Computed values

Ru4RhAl5 (101) surface in P4/mmm, slab thickness = 8.7 Å; mBEEF; density of states within about 0.2 eV of the Fermi level 0.585 states/eV per atom